Formula & Space group & System & Functional & Remark & Result \\
\hline
isolated neutral Tc–Ag diatomic system & - & lowest electronic state found, relative to the separated-atom limit & scalar-relativistic PBE0 & not checked against measurements & interaction energy (2.4 Å apart) -1.128 eV \\
amorphous Al2O3 with 7.2 F per nm² & - & reaction Al(py)* + 3 F* → Al vacancy + AlF3(py)(g) (py = pyridine) at a top Al atom (originally bonded to 2 O and 2 F), 1.11 nm² cell & r2SCAN+rVV10 & not checked against measurements; one patch of a glass that a learned potential made; the surface is metastable, as it has a lower form & desorption energy of the etch product 3.26 eV \\
clean (100) surface of NiO & - & reaction Ni(HCOO)2* + 2 H* (on O) → Ni vacancy holding 2 H + Ni(HCOO)2(g) at a top Ni atom (originally bonded to 5 O), 1.38 nm² surface cell & RPBE//r2SCAN+rVV10 & not checked against measurements; another spin state is close in energy & desorption energy of the etch product 1.25 eV \\
Ga2O3 with an amorphous structure & - & Ga atom (neighbours O at 1.80, 1.86, 1.87 and 1.87 Å; nearest metal Ga at 2.99 Å; 2.43 Å from the defect) at interstitial H (charge +1; as a hydroxyl; nearest metals Ga at 2.4 Å, Ga at 2.4 Å, Ga at 2.7 Å, Ga at 2.7 Å and Ga at 2.7 Å) & LAK ΔSCF on r2SCAN geometries & not checked against measurements; a learned potential made the glass; without the cell's charged background, about 0.2 eV higher per unit of positive charge & core-level Ga 2p binding-energy shift (relative to its element's mean in the defect-free film) 0.21 eV \\
gaseous WF6 & - & - & PBE0-D3(BJ) & - & dipole moment 0.01 D; HOMO energy -12.77 eV; theoretical HOMO-LUMO gap 8.29 eV; zero-point energy 38.1 kJ/mol; standard entropy at 298 K 353 J/(mol K) \\
(2×2) phase of fcc-site O on Ir(111) at 1/4 ML coverage & - & surface Ir atom (bonded to 9 Ir, and to O of the adsorbate; 1.2 Å below the adsorbate-free surface's top heavy atom) beside intact adsorbed MeOH, θ = 0.98 nm⁻² & r2SCAN+rVV10 & - & shortest bond length Ir-Ir 2.70 Å; longest bond length Ir-Ir 2.73 Å; bond length Ir-O (to the adsorbate) 2.20 Å \\
third intermediate in the aqueous cleavage of the Si-N bond of SiF3-NHSiH3 (a cluster model of silicon nitride) by HF & - & 3 further explicit waters, etchant at 1 mol/L, associative path; at this point: adduct & B3LYP-D4/C-PCM & - & Si-N distance (bond to the leaving group) 1.955 Å; Si-O distance (new bond) 1.878 Å; angle between the new bond and the bond to the leaving group 88 degrees \\
Y2Ir3Si5 & Ibam, #72 & r2SCAN-relaxed structure, c < a < b & HSE06 + Boltzmann transport with a constant mean free path & not checked against measurements & transverse orbital magnetoresistance Δρ/ρ (averaged over three axes, with field times mean free path at 100 T nm) 4.3 %; transverse orbital magnetoresistance Δρ/ρ (averaged over three axes, with field times mean free path at 1000 T nm) 89 %; longitudinal orbital magnetoresistance Δρ/ρ (averaged over three axes, with field times mean free path at 100 T nm) 2.1 %; longitudinal orbital magnetoresistance Δρ/ρ (averaged over three axes, with field times mean free path at 1000 T nm) 26 % \\
adsorbed TiNCl on N/Ti-terminated TiN(100) & - & - & rev-vdW-DF2 & this method missed its lab check & formation energy (against Ti(s), HCl(g), NH3(g) and H2(g)) -1.69 eV \\
[IrCl(H2O)5]³⁺ complex in water & - & doublet state, octahedral geometry & B3LYP-D4/C-PCM with no outer waters & - & highest harmonic wavenumber 3730 cm-1 \\
AlH2F(ads) → AlHF(ads) + H(ads) on the Mo(110) surface & - & - & RPBE//rev-vdW-DF2 & - & activation barrier from the adsorbed reactant 0.02 eV; energy of the transition state relative to the gas-phase reactant -2.53 eV \\
gas-phase abstraction Hf(N(CH3)2)4 + H → Hf(CH3NCH2)(N(CH3)2)3 + H2 & - & - & r2SCAN-D4//ωB97X-D3(BJ) & the same calculation in ωB97M-V missed its lab check on transition metals' reaction enthalpies & reaction enthalpy at 298 K -74.0 kJ/mol \\
monoclinic HfO2(-111) hydroxylated to 2.3 bridged and 2.3 terminal OH groups/nm² & - & N atom (bonded to 2 C and Hf; one of 2 alike) of intact adsorbed Hf(NMe2)4, θ = 0.76 nm⁻² & PBEsol ΔSCF on r2SCAN+rVV10 geometries & its lab check passed, but had no case like this; at best metastable, as a reacted form is lower & core-level N 1s binding energy (from the vacuum level of the adsorbate-free surface, calibrated to one measured line) 402.80 eV \\
ZrO2:(La,Ta) in the polar Pca2₁ phase, on 6.25% and 6.25% of cation sites respectively & - & (001) layer strained biaxially by +2%, random alloy modelled by a single Zr28La2Ta2O64 SQS, no domain walls, long axis as 1 and polarization direction as 3, fluorite taken as the nonpolar reference & r2SCAN+rVV10 & not checked against measurements & elastic constant C11 182 GPa; elastic constant C22 334 GPa; elastic constant C33 322 GPa; elastic constant C23 101 GPa; elastic constant C13 49 GPa; elastic constant C12 48 GPa \\
gas-phase dissociative ionization e⁻ + NsBu2 → CH3CHNCH(CH3)CH2CH3⁺ + C2H5 + 2 e⁻ & - & parent molecule: di-sec-butylaminyl radical & B2GP-PLYP-D3(BJ)//ωB97X-D3(BJ) & not checked against measurements & thermochemical threshold energy at 0 K 9.07 eV \\
fluorinated anatase TiO2(101), with 5.2 terminal F and 5.2 bridging F per nm² & - & etch step *TiF2 + HCl(g) → *TiF2-Cl + H (on 1 F) (HCl splitting its H-Cl bond), 1.16 nm² surface cell & r2SCAN+rVV10 & - & highest occupied level of the slab (before the step, relative to vacuum) -9.69 eV; lowest unoccupied level of the slab (before the step, relative to vacuum) -6.76 eV; change in the cell's outward dipole (at the transition state, from the surface before the step) 0.12 e Å \\
InGaZnO4 & P2/m & Li on Zn's site next to a vacancy of In, with its cations ordered, on the In site with 6 O neighbours at a mean 2.19 Å, net spin 3 μB at charge +1 and 2 μB at charge 0 & HISS & the same atoms are lower as another defect; such values missed their lab check & emission width at 0 K (electron capture at charge +1) 0.56 eV \\
hexafluorobutadiene adsorbed on bare CoSi2(111), ending in a Si-Co-Si trilayer & - & associative (non-dissociative) adsorption at 0.91 nm⁻² & rev-vdW-DF2 & at best metastable, as a reacted form is lower in r2SCAN+rVV10 & shortest bond from adsorbate C to surface Si 2.00 Å \\
(10-14) CoCl2 & - & reaction Co* + Cl* + H2(g) → CoH* + HCl(g) at a top Co atom (originally bonded to 5 Cl), 1.49 nm² surface cell & r2SCAN+rVV10 & not checked against measurements; another spin state is close in energy & reaction energy of the ligand's uptake 1.83 eV \\
amorphous SiO2 with 4.1×10¹⁴ OH/cm² & - & reaction O-H* + Ru(PhEt)(Et-chd) → O-Ru(PhEt)(Et-chd·H)* (Ru(PhEt)(Et-chd) = (1-ethyl-1,4-cyclohexadiene)(ethylbenzene)ruthenium) at a full inhibitor layer of (dimethylamino)trimethylsilane (bound by SiMe3(NMe2) + H* → SiC3H9* + C2H7N; 2.8 per nm²), A = 1.45 nm², P = 10 Pa & transition-state theory on ωB97M-V//r2SCAN+rVV10 & not checked against measurements; a higher saddle may lie on the way; a spectator ligand has slipped on or left its metal; an unconfirmed saddle; one patch of a glass that a learned potential made; the slab has a lower form; with estimated vibrations & log10 of the reverse rate constant in s⁻¹ (250 °C) 4.2 \\
amorphous In-Ga-O with In:Ga = 1:2 & - & O atom (bonded to 2 In and 2 Ga; 2.76 Å from the defect) at interstitial H (charge -1; as H on metal; nearest metals In at 1.9 Å, In at 1.9 Å, Ga at 2.7 Å, Ga at 2.8 Å and Ga at 3.3 Å) & r2SCAN & not checked against measurements; a learned potential made the glass; usually not the lowest form at this charge; without the cell's charged background, about 0.2 eV higher per unit of positive charge; with the core hole its sign may differ & initial-state O 1s binding-energy shift (relative to its element's mean in the defect-free film) 0.00 eV; initial-state O 1s binding-energy shift (relative to the same atom without the defect) -0.14 eV \\
elementary step SiI3N(CH3)2* + * → N(CH3)2* + SiI3* on tetragonal MoSi2(112) with Si termination & - & - & rev-vdW-DF2 & this method missed its lab check; only an estimate, as no saddle converged; further bonds break past the saddle & activation barrier from the adsorbed reactant 0.59 eV; energy of the transition state relative to the gas-phase reactant -0.59 eV \\
diamond cubic elemental silicon & Fd-3m, #227 & (Sn(Si) + H(i)) complex, overall spin moment 0 μB when the defect charge is +1, 1 μB when it is 0, metastable arrangement when it is 0 & HISS & one charge is never the lowest (negative U); this method missed its lab check & transition level above valence band (+1/0) 1.32 eV; transition level below conduction band (+1/0) 0.11 eV \\
interstitial H in amorphous In-Zn oxide (In:Zn = 1:2) & - & mean over samples, Fermi level at the conduction band minimum, against ½H2 & DD-PBE0 & a learned potential made the glass; not checked against measurements & formation energy at the most stable site (charge +1) -1.00 eV; formation energy at the most stable site (charge -1, counting only the hydride at -1) 0.57 eV \\